Computed values

Crystal, Symmetry, Case, Theory, Remark, Result
Mg2Pb3S3Se2, R-3m, -, r²SCAN, -, cell volume per atom 24 A^3/atom
Zr2Nb4C3, P-3m1, -, LDA (VWN), -, density of states within about 0.2 eV of the Fermi energy 0.839 states/eV per atom
Cs2Na2TiTe4, C222, -, r2SCAN+D3(BJ)-ATM, -, "relative permittivity εr (electronic contribution, averaged over directions) 4.245; n∞ (orientational average) 2.060"
Y2PdPtAu2Ag2, C222, -, MACE-MPA-0 (machine-learned potential), doubtful: it relaxed to a cell whose proportions differ from the given one's by over 8%, maximum phonon frequency at Γ (simulation cell) 162.6 cm-1; mixing energy relative to YPdAuAg and YPtAuAg in the I-4m2 structure -1.801 meV atom⁻¹
TiNbGe, I4/mmm, -, r²SCAN, -, "bulk resistivity × MFP, c direction 15.74 10⁻¹⁶ Ω m²; relative energy vs. the P-62m polymorph 46.46 meV atom⁻¹"
Ti3NbCu2, P4/mmm, -, optB86b-vdW, doubtful: it includes the strain energy of another functional's geometry, formation energy per atom 0.0 eV/atom
K3Li3P2, R-3m, -, PBEsol+D3(BJ), -, cell volume per atom 24 A^3/atom
InAl5N4As2, R3, "+2.4% biaxial strain in the (0001) plane, other dimensions held", PBE0, -, calculated bandgap energy 2.1 eV
Hf4SnS6Se4, P3m1, -, r2SCAN+D3(BJ), -, ρ 6.273 g/cm^3; average nearest-neighbor distance 2.582 Å; lattice parameter a 3.687 Å; lattice parameter c 30.14 Å; Sn-site bond length averaged over the 6 nearest neighbours 2.626 Å
ordered BaSe0.25Te0.75, Cmmm, +0.8% biaxial strain in the (001) plane, HSE, -, calculated direct band gap 2.377 eV
IrRuPt2O8, Immm, -, GGA-PBEsol, -, net magnetization 0.0 μ_B/atom
CuAlSnTe4, I-4, -, vdW-DF-cx, doubtful: it includes the strain energy of another functional's geometry, formation energy per atom -0.2 eV/atom